Simulation summary

Formula & Space group & Case & Theory & Remark & Result & measured \\
\hline
Mg2SeS & R-3m & - & r2SCAN+rVV10 & - & density 3.51 g/cm³; energy above competing phases 13 meV/atom; cohesive energy 3.93 eV/atom & - \\
gamma-P3N5 & Imm2 & - & r²SCAN & - & density 3.61 g/cm³; cohesive energy 4.60 eV/atom & density = 3.65 g/cm³ (γ) \\
ScCoSn & Pnma & (210) surface & r²SCAN & - & surface energy 1.40 J/m² & - \\
BaPd$_2$Sb$_2$ (barium palladium antimonide) & P4/nmm & (112)-oriented surface & r²SCAN & - & work function 3.72 eV & - \\
Ti$_5$Ge$_3$ (titanium germanide) & P6$_3$/mcm & - & PBEsol+DMFT at 600 K with a fixed double counting, paramagnetic & - & paramagnet's gap by DMFT 0.0 eV; mass enhancement by DMFT 1.25; electronic heat capacity coefficient γ by DMFT, per formula unit 16.1 mJ/(mol K²); instantaneous local moment by DMFT 1.649 μB; lasting local moment by DMFT 0.19 μB & band gap = 0 eV (metallic, no gap) \\
In6WO12 & R-3 & no spin & r²SCAN & - & shear modulus 69.6 GPa; Young's modulus 184 GPa & - \\
Ca2P2S6 & P21/c & - & r²SCAN & - & formation energy -1.25 eV per atom & - \\
BaHg intermetallic & Pm$\bar{3}$m & - & the RPA on formation and cohesion (on r2SCAN's orbitals) & from solid Hg & formation energy by the RPA -0.567 eV per atom & - \\